First-principles data

Q: What does DFT-HSE06 give for Au₂In₆Sn(101̄0) surface (P3̄m1, no. 164) (8.0 Å thick film)?
A: The work function is 4.0 eV.

Q: What does DFT-HSE06 give for a (001) film of CaIrO3 (about 10 Å thick)?
A: The work function is 4.9 eV.

Q: What does DFT-r2SCAN give for Fe₂NpSi₂(100) surface (I4/mmm, no. 139) (7.8 Å thick film) (remark: doubtful: the cell isn't fully relaxed)?
A: The work function is 4.0 eV.

Task: estimate the r²SCAN+D4 result for orthorhombic B₂CU(001) surface (8.1 Å thick film).
Answer: work function 4.5 eV

Q: What does rev-vdW-DF2 give for a slab model of the (101̄0) surface of BiInO₂ (~9 Å thick, indexed on the ordered crystal's axes, outermost Bi replaced by Au)?
A: The work function is 4.4 eV.

Task: estimate the DFT-PBEsol result for the (100) surface of CrIr2Rh (I4/mmm) (3.8 Å film).
Answer: work function 5.3 eV

Task: estimate the MS2 result for a neutral Br-site vacancy in a sheet of Bi₂BrClO₂ (24-atom simulation cell, biaxially strained in-plane by -2%) (remark: doubtful).
Answer: work function 4.5 eV

Task: estimate the DFT-r2SCAN result for AuNb(110) surface (P4/mmm, no. 123) (6.0 Å thick film).
Answer: work function 4.2 eV

Task: estimate the DFT-PBEsol result for HfN₄Nb₂W(112̄0) surface (P6̄m2, no. 187) (5.9 Å thick film).
Answer: work function 4.0 eV

Task: estimate the DFT-PBEsol result for IrMgScZr(110) surface (F4̄3m, no. 216) (14.1 Å thick film) (remark: doubtful: the cells may differ in a second way, such as a distortion that only some of them made, so their differences needn't come from the stated change).
Answer: work function 3.1 eV

Q: What does DFT-r2SCAN give for a slab model of the (111) surface of Pd₃V (thickness of about 11 Å, with substitution of the outermost Pd by Ni) (remark: doubtful: the cell isn't fully relaxed)?
A: The work function is 4.5 eV.

Q: What does DFT-PBEsol give for the (11-20) surface of In2TeSe (R-3m) (4.2 Å film)?
A: The work function is 4.8 eV.

Task: estimate the DFT-PBEsol result for KNaNbO₅Sm(100) surface (P4/nmm, no. 129) (11.3 Å thick film).
Answer: work function 2.8 eV

Task: estimate the DFT-r2SCAN result for InPt₂Sr₂(100) surface (C2/c, no. 15) (9.9 Å thick film).
Answer: work function 2.8 eV

Task: estimate the v2-sregTM result for Ba₂S₂Se₂Ta(100) surface (I4/mmm, no. 139) (11.9 Å thick film).
Answer: work function 3.4 eV

Q: What does DFT (LDA) give for the (11-20) surface of ScO (R-3m) (9.8 Å film)?
A: The work function is 3.0 eV.

Q: What does DFT-HSE06 give for Mg₆Sn₃Sr₂(101̄0) surface (P6̄2m, no. 189) (22.4 Å thick film)?
A: The work function is 3.4 eV.

Q: What does BEEF-vdW give for AgNi₂Sn₄(101̄1) surface (R3̄m, no. 166) (10.9 Å thick film)?
A: The work function is 4.5 eV.

Q: What does r²SCAN+SOC give for NSiZr₃(100) surface (Cmcm, no. 63) (3.4 Å thick film)?
A: The work function is 3.2 eV.

Q: What does DFT (LDA) give for a two-dimensional structure of MoSe₆TaW (Cm, no. 8) (1-layer slab)?
A: The work function is 5.5 eV.

Q: What does DFT-PBEsol give for AuInTe₃Zr(010) surface (Cmcm, no. 63) (7.5 Å thick film)?
A: The work function is 4.0 eV.

Task: estimate the HISS result for RhRu(101̄0) surface (P3̄m1, no. 164) (9.3 Å thick film).
Answer: work function 4.8 eV

Q: What does DFT-PBEsol give for PtRh(110) surface (I4₁/amd, no. 141) (5.4 Å thick film)?
A: The work function is 5.2 eV.

Task: estimate the SCAN+rVV10 result for InMo₃S₃(0001) surface (P6₃/m, no. 176) (4.4 Å thick film).
Answer: work function 4.6 eV

Task: estimate the r²SCAN+rVV10 result for CoIrLaO₆(112̄0) surface (P312, no. 149) (10.1 Å thick film) (remark: doubtful: the run may have ended in a false, metastable or unconverged electronic or spin state).
Answer: work function 6.0 eV

Task: estimate the r²SCAN+SOC result for the (110) surface of Hf3Zr2C2N3 (I4mm) (9.1 Å film).
Answer: work function 2.5 eV

Task: estimate the DFT-PBEsol result for IrMoTaTi(110) surface (F4̄3m, no. 216) (4.4 Å thick film).
Answer: work function 4.5 eV

Q: What does HSEsol give for C₄HfNb₅(100) surface (C2/m, no. 12) (13.2 Å thick film)?
A: The work function is 4.4 eV.

Task: estimate the DFT-HSE06 result for AlCu₂(101̄0) surface (P3̄m1, no. 164) (7.1 Å thick film) (remark: doubtful: the cells may differ in a second way, such as a distortion that only some of them made, so their differences needn't come from the stated change).
Answer: work function 4.4 eV

Task: estimate the DFT-HSE06 result for As₂Ni₈Sn(001) surface (P1̄, no. 2) (6.0 Å thick film).
Answer: work function 4.9 eV

Q: What does DFT-HSE06 give for Cl incorporated on the Se sublattice in a sheet of platinum diselenide (4.17% Cl-doped) (remark: doubtful)?
A: The work function is 4.4 eV.

Task: estimate the DFT (LDA) result for the (100) surface of InGaSSe (P2/m) (9.4 Å film).
Answer: work function 4.7 eV